Calculated properties

| formula | space group | theory | formation energy [eV/atom] |
|---|---|---|---|
| Re₂W₇B₄C₇ | P3m1 | r²SCAN | -0.2 |
| barium mercury tantalum oxide Ba₅HgTa₂₄O₆₆ | P321 | r²SCAN | -3.1 |